Computed values

r2SCAN gives a neutral Y antisite on the Au site (Y_Au) (site 2 of 2) in Au₂RhY (I4̄m2, tetragonal) (32-atom supercell) a mean outward shift of the defect site's first shell of neighbours of 0.038 Å and a largest shift of a host atom of 0.180 Å.
r2SCAN+rVV10 predicts that a neutral Se vacancy (site 6 of 7) in Ti2Pt2Se7Te (Pm) (24-atom cell) has a mean outward shift of the defect site's first shell of neighbours of 0.031 Å and a largest shift of a host atom of 0.058 Å.
r2SCAN predicts that a neutral Ni vacancy defect (Vac_Ni) in Al₄NiRh₂ (R3̄m, rhombohedral) (28-atom supercell) has a mean outward shift of the defect site's first shell of neighbours of 0.000 Å and a largest shift of a host atom of 0.071 Å.
r2SCAN gives a neutral O vacancy (4-fold site) in SrTcO3 (Imma) (30-atom cell) a mean outward shift of the defect site's first shell of neighbours of -0.329 Å and a largest shift of a host atom of 0.331 Å.
r2SCAN predicts that a neutral In vacancy defect (Vac_In) in InLuBa₂Se₅ (P2₁, monoclinic) (36-atom supercell) has a mean outward shift of the defect site's first shell of neighbours of -0.338 Å and a largest shift of a host atom of 1.125 Å.
r2SCAN gives a neutral Cr antisite on the Rh site (Cr_Rh) (site 2 of 2) in Rh₆MnCr (P6̄m2, hexagonal) (24-atom supercell) a mean outward shift of the defect site's first shell of neighbours of -0.004 Å and a largest shift of a host atom of 0.090 Å.
r2SCAN predicts that a neutral Ir-on-Ni antisite (next to 8 Al) in IrPt2Ni3Al6 (P4mm) (48-atom cell) has a mean outward shift of the defect site's first shell of neighbours of 0.063 Å and a largest shift of a host atom of 0.305 Å.
r2SCAN gives a neutral O vacancy (4-fold site) in SrTa2Nb2O6 (P4/mmm) (33-atom cell) a mean outward shift of the defect site's first shell of neighbours of -0.086 Å and a largest shift of a host atom of 0.087 Å.
r2SCAN gives a neutral Au antisite on the Ga site (Au_Ga) (site 2 of 3) in Ga₄Au₃IrLa₂ (P4̄m2, tetragonal) (30-atom supercell) a mean outward shift of the defect site's first shell of neighbours of 0.139 Å and a largest shift of a host atom of 0.158 Å.
r2SCAN predicts that a neutral Ta vacancy defect (Vac_Ta) (next to 2 Ta and 6 W) in MoW₃Ta₃ (R3m, rhombohedral) (28-atom supercell) has a mean outward shift of the defect site's first shell of neighbours of -0.076 Å and a largest shift of a host atom of 0.122 Å.
r2SCAN gives a neutral Al antisite on the Ca site (Al_Ca) in AlPt₂ScCa (I4̄m2, tetragonal) (25-atom supercell) a mean outward shift of the defect site's first shell of neighbours of -0.012 Å and a largest shift of a host atom of 0.188 Å.
r2SCAN predicts that a neutral P vacancy defect (Vac_P) (site 8 of 8) in Mo₃W₂Ta₃P₈ (Pm, monoclinic) (32-atom supercell) has a mean outward shift of the defect site's first shell of neighbours of -0.005 Å and a largest shift of a host atom of 0.067 Å.
PBEsol predicts that a neutral Co vacancy defect (Vac_Co) (12-fold site) in Co₉LaMg₂ (C2/m, monoclinic) (36-atom supercell) has a mean outward shift of the defect site's first shell of neighbours of 0.019 Å and a largest shift of a host atom of 0.361 Å.
r2SCAN+D3(BJ) predicts that a neutral H vacancy defect (Vac_H) in H₃SBr (R3m, rhombohedral) (35-atom supercell) has a mean outward shift of the defect site's first shell of neighbours of -0.389 Å and a largest shift of a host atom of 0.420 Å.
r2SCAN predicts that a neutral Zn vacancy defect (Vac_Zn) (site 4 of 5) in Zn₅Cd₅S₈Se₂ (Cm, monoclinic) (40-atom supercell) has a mean outward shift of the defect site's first shell of neighbours of -0.073 Å and a largest shift of a host atom of 0.236 Å.
r2SCAN predicts that a neutral Hf vacancy defect (Vac_Hf) in NbZr₂HfN₄ (I4̄m2, tetragonal) (32-atom supercell) has a mean outward shift of the defect site's first shell of neighbours of 0.061 Å and a largest shift of a host atom of 0.153 Å.
r2SCAN predicts that a neutral Sb vacancy defect (Vac_Sb) (site 1 of 3) in Al₄PSb₃ (R3m, rhombohedral) (32-atom supercell) has a mean outward shift of the defect site's first shell of neighbours of -0.201 Å and a largest shift of a host atom of 0.339 Å.
r2SCAN+D3(BJ) gives a neutral Pt vacancy defect (Vac_Pt) (next to 3 Se and 3 Te) in PtSeTe (P3̄m1, trigonal) (36-atom supercell) a mean outward shift of the defect site's first shell of neighbours of 0.055 Å and a largest shift of a host atom of 0.138 Å.
HSE06 gives a neutral S vacancy defect (Vac_S) (site 3 of 3) in Cd₈S₃Se₅ (P3m1, trigonal) (48-atom supercell) a mean outward shift of the defect site's first shell of neighbours of -0.318 Å and a largest shift of a host atom of 0.778 Å.
r2SCAN gives a neutral Sn vacancy defect (Vac_Sn) (site 1 of 2) in SnCdKCs (Amm2, orthorhombic) (32-atom supercell) a mean outward shift of the defect site's first shell of neighbours of -0.134 Å and a largest shift of a host atom of 0.337 Å.
r2SCAN gives a neutral Cd vacancy defect (Vac_Cd) (next to 1 Se and 3 Te) in Cd₃MgSeTe₃ (P3m1, trigonal) (32-atom supercell) a mean outward shift of the defect site's first shell of neighbours of -0.190 Å and a largest shift of a host atom of 0.193 Å.
r2SCAN gives a neutral Ga vacancy (site 4 of 4) in InGaPAs (R3m) (48-atom cell) a mean outward shift of the defect site's first shell of neighbours of -0.112 Å and a largest shift of a host atom of 0.157 Å.
r2SCAN predicts that a neutral Sr vacancy defect (Vac_Sr) in SrAsH (P2₁/m, monoclinic) (48-atom supercell) has a mean outward shift of the defect site's first shell of neighbours of -0.377 Å and a largest shift of a host atom of 0.419 Å.
r2SCAN gives a neutral Si vacancy defect (Vac_Si) (4-fold site) in NiCaSi₃ (I4mm, tetragonal) (25-atom supercell) a mean outward shift of the defect site's first shell of neighbours of 0.040 Å and a largest shift of a host atom of 0.116 Å.
r2SCAN predicts that a neutral Al antisite on the As site (Al_As) (site 2 of 2) in Al₇As₄Sb₃ (Imm2, orthorhombic) (28-atom supercell) has a mean outward shift of the defect site's first shell of neighbours of 0.088 Å and a largest shift of a host atom of 0.178 Å.
r2SCAN predicts that a neutral Ti antisite on the Ir site (Ti_Ir) in GaZn₂Ir₄Ti (P4/mmm, tetragonal) (32-atom supercell) has a mean outward shift of the defect site's first shell of neighbours of 0.069 Å and a largest shift of a host atom of 0.135 Å.
r2SCAN gives a neutral Cd vacancy defect (Vac_Cd) (site 1 of 2) in CdO (cadmium monoxide) (Pmmn, orthorhombic) (24-atom supercell) a mean outward shift of the defect site's first shell of neighbours of 0.100 Å and a largest shift of a host atom of 0.116 Å.
r2SCAN gives a neutral Al vacancy defect (Vac_Al) in AlZn₂MgCa (I4̄m2, tetragonal) (25-atom supercell) a mean outward shift of the defect site's first shell of neighbours of 0.049 Å and a largest shift of a host atom of 0.123 Å.
PBEsol gives a neutral Sn antisite on the Se site (Sn_Se) (3-fold site) in SnCr₄Se₈ (F4̄3m, cubic) (26-atom supercell) a mean outward shift of the defect site's first shell of neighbours of -0.072 Å and a largest shift of a host atom of 0.127 Å.
r2SCAN gives a neutral Hf antisite on the Sc site (Hf_Sc) in HfScN (P3m1, trigonal) (27-atom supercell) a mean outward shift of the defect site's first shell of neighbours of -0.022 Å and a largest shift of a host atom of 0.030 Å.
r2SCAN gives a neutral O vacancy defect (Vac_O) in ZnTi₃O (Cmcm, orthorhombic) (30-atom supercell) a mean outward shift of the defect site's first shell of neighbours of 0.010 Å and a largest shift of a host atom of 0.089 Å.
PBEsol gives a neutral Al vacancy (12-fold site) in CrCoAl5 (P4/mmm) (28-atom cell) a mean outward shift of the defect site's first shell of neighbours of -0.035 Å and a largest shift of a host atom of 0.158 Å.